Computed values

compound	case	functional	remark	result
fluorinated monoclinic HfO2(-111), with 18.3 F per nm²	surface F atom (bonded to 2 Hf; 1.1 Å below the adsorbate-free surface's top heavy atom; one of 2 alike) beside intact adsorbed aniline, coverage 0.76 per nm²	r2SCAN ΔSCF on r2SCAN+rVV10 geometries	its lab check passed, but had no case like this; the surface is metastable, as it has a lower form; a bond of the surface opens	core-level F 1s binding energy (from the vacuum level of the adsorbate-free surface, calibrated to one measured line) 692.94 eV
SiO2 on the (0001) and (000-1) surfaces of 4H-SiC	added F atom (bonded to 1 C at 1.33 Å; 1.7 Å into the amorphous SiO2 from the interface at the Si face (0001) of 4H-SiC) at a C dangling bond (backed by three Si, a C adatom over a second-layer C) with added F (charge 0; 1.1 Å into the amorphous SiO2 from the interface at the Si face (0001) of 4H-SiC) in a stack	HSE06 ΔSCF	atoms' shifts narrowly missed their lab check; one small model of the interface	core-level F 1s binding energy (from the valence band maximum of 4H-SiC, calibrated to one measured line) 684.05 eV
hydroxylated α-Al2O3(0001) slab carrying 15.3 bridging OH groups per square nanometer of surface	F atom (in F5W; bonded to W) of the adsorbed product of the step O-H* + WF6 → O-WF5* + HF, at a coverage of 0.73/nm²	HSE06 ΔSCF on r2SCAN+rVV10 geometries	its lab check passed, but had no case like this; the product may have lower forms; less sure, as electrons probably drifted into a level that the hole pulls down	core-level F 1s binding energy (from the vacuum level of the adsorbate-free surface, calibrated to one measured line) 688.97 eV
InGaZnO4 (amorphous, 6.9 surface OH per nm²)	F atom (no bond to the surface; accepting an H bond from O) of reacted NF3 (split into FNO (with O from the slab, with no bond to the surface), F (on Ga and Zn) and F (on Ga)), at a coverage of 0.86/nm²	r2SCAN ΔSCF on r2SCAN+rVV10 geometries	its lab check passed, but had no case like this; one small patch, and a learned potential made the glass; the surface is metastable, as it has a lower form; other products may be lower; less sure, as electrons probably drifted into a level that the hole pulls down	core-level F 1s binding energy (from the vacuum level of the adsorbate-free surface, calibrated to one measured line) 689.24 eV
Mo(110) slab with a p(2×1) array of O adatoms in threefold-coordinated hollows (½ monolayer)	F atom (bonded to 3 Mo of the surface) of adsorbed atomic F, at a coverage of 0.89/nm²	RPBE ΔSCF on r2SCAN+rVV10 geometries	its lab check passed, but had no case like this	core-level F 1s binding energy (from the Fermi level, calibrated to one measured line) 684.31 eV
OH-terminated α-cristobalite SiO2(101) bearing 4.9 single Si–OH groups per square nanometer	F atom (in FXe; bonded to Xe) of reacted XeF2 (split into FHOXe (with OH from the slab, with no bond to the surface) and F (on Si)), at a coverage of 0.61/nm²	HSE06 ΔSCF on r2SCAN+rVV10 geometries	its lab check passed, but had no case like this; other products may be lower	core-level F 1s binding energy (from the vacuum level of the adsorbate-free surface, calibrated to one measured line) 689.49 eV
Si(111), with one F on each top Si atom	surface F atom (bonded to Si, and to Hf of the adsorbate; level with the adsorbate-free surface's top heavy atom) beside reacted HfCl4 (split into Cl3FHf (with F from the slab, on F) and Cl (on Si)), coverage 0.87 per nm²	r2SCAN ΔSCF on r2SCAN+rVV10 geometries	its lab check passed, but had no case like this; an idealized termination; other products may be lower	core-level F 1s binding energy (from the vacuum level of the adsorbate-free surface, calibrated to one measured line) 692.52 eV
pristine CoSi2(111) terminated by a complete Si–Co–Si triple layer	F atom (in F5W; bonded to W; one of 3 alike) of reacted WF6 (split into F5W (on Co and Si) and F (on Si)), at a coverage of 0.91/nm²	PBEsol ΔSCF on r2SCAN+rVV10 geometries	its lab check passed, but had no case like this; other products may be lower	core-level F 1s binding energy (from the Fermi level, calibrated to one measured line) 685.01 eV
(111) surface of TiN with a full oxygen overlayer where the next nitrogen layer would lie and hydrogen on every third oxygen atom	F atom (in HF, which has no bond to the surface; bonded to H; donating an H bond to O) of reacted ClF3 (split into Cl (on Ti), 2 × F (on Ti) and HF (with H from the slab, with no bond to the surface)), at a coverage of 1.08/nm²	RPBE ΔSCF on r2SCAN+rVV10 geometries	its lab check passed, but had no case like this; an idealized termination; other products may be lower	core-level F 1s binding energy (from the Fermi level, calibrated to one measured line) 685.58 eV
bare cubic TaN(100), distorted	F atom (in CF2; bonded to C; one of 2 alike) of reacted CF4 (split into CF2 (on Ta) and 2 × F (on Ta)), coverage 0.65 per nm²	RPBE ΔSCF on r2SCAN+rVV10 geometries	its lab check passed, but had no case like this; the thin slab distorts; the surface is metastable, as it has a lower form; the slab is probably too thin, so it may be 0.4 eV off; other products may be lower	core-level F 1s binding energy (from the Fermi level, calibrated to one measured line) 686.74 eV
clean Ru(0001)	F atom (bonded to C; F-C 1.34 Å; one of 3 alike) of intact adsorbed hexafluoroacetylacetone (enol), at a coverage of 0.99/nm²	RPBE ΔSCF on r2SCAN+rVV10 geometries	its lab check passed, but had no case like this	core-level F 1s binding energy (from the Fermi level, calibrated to one measured line) 687.52 eV
clean Ir(111)	F atom (bonded to Ir of the surface) of adsorbed atomic F, at a coverage of 0.98/nm²	RPBE ΔSCF on r2SCAN+rVV10 geometries	its lab check passed, but had no case like this	core-level F 1s binding energy (from the Fermi level, calibrated to one measured line) 681.89 eV
bare Rh(111)	F atom (bonded to N; one of 3 alike) of intact adsorbed NF3, coverage 1.01 per nm²	RPBE ΔSCF on r2SCAN+rVV10 geometries	its lab check passed, but had no case like this; at best metastable, as a reacted form is lower	core-level F 1s binding energy (from the Fermi level, calibrated to one measured line) 685.43 eV
β-Si3N4 (0001) with surface densities of 6.0 nm⁻² for NH2 and 6.0 nm⁻² for NH	F atom (bonded to Hf; one of 2 alike) of intact adsorbed HfF4, at a coverage of 0.67/nm²	r2SCAN ΔSCF on r2SCAN+rVV10 geometries	its lab check passed, but had no case like this	core-level F 1s binding energy (from the vacuum level of the adsorbate-free surface, calibrated to one measured line) 689.62 eV
clean RuAl(110) slab	F atom (bonded to Si; one of 2 alike) of intact adsorbed SiF2, at a coverage of 1.00/nm²	r2SCAN ΔSCF on r2SCAN+rVV10 geometries	its lab check passed, but had no case like this	core-level F 1s binding energy (from the Fermi level, calibrated to one measured line) 684.93 eV
hydroxylated (-111) face of monoclinic-phase ZrO2 bearing 4.5 bridging OH groups per square nanometer	F atom (in C2F3O2; bonded to C; one of 3 alike) of the adsorbed product of the step OH* + CF3COOH → O2CCF3* + H2O, at a coverage of 0.75/nm²	HSE06 ΔSCF on r2SCAN+rVV10 geometries	its lab check passed, but had no case like this; the product may have lower forms	core-level F 1s binding energy (from the vacuum level of the adsorbate-free surface, calibrated to one measured line) 693.17 eV
hydrogen-passivated Si0.5Ge0.5(100)-2×1 surface (one H on each dimer atom)	F atom (in F4S, which has no bond to the surface; bonded to S; F-S 1.56 Å; one of 2 alike) of reacted SF6 (split into F4S (with no bond to the surface) and 2 × F (on Si)), at a coverage of 0.82/nm²	r2SCAN ΔSCF on r2SCAN+rVV10 geometries	its lab check passed, but had no case like this; one random arrangement of the alloy; other products may be lower; less sure, as electrons probably drifted into a level that the hole pulls down; a charge-transfer final state, so the main line may lie higher	core-level F 1s binding energy (from the vacuum level of the adsorbate-free surface, calibrated to one measured line) 692.70 eV